First-principles data

| compound | symmetry | theory | density of states within about 0.4 eV of the Fermi energy [states/eV per atom] | spin polarization P close to the Fermi level [%] | highest spin moment of any atom [Bohr magnetons] | measured |
|---|---|---|---|---|---|---|
| PtCo | P-1 | DFT-PBEsol | 1.125 | -52.54 | 1.867 | PtCo (CuAuI type, P4/mmm): ordered moment 1.6 μB (for Co, ordered) |